Simulation summary

Formula & Case & Method & Remark & E$_{vac}$ − E$_{F}$ [eV] \\
\hline
ordered InSe$_{0.75}$S$_{0.25}$ & Cl on the S site (Cl$_{\mathrm{S}}$) (site 2 of 2) in a sheet, on 1 of 4 sublattice sites & DFT-HSE06 & doubtful & 4.16 \\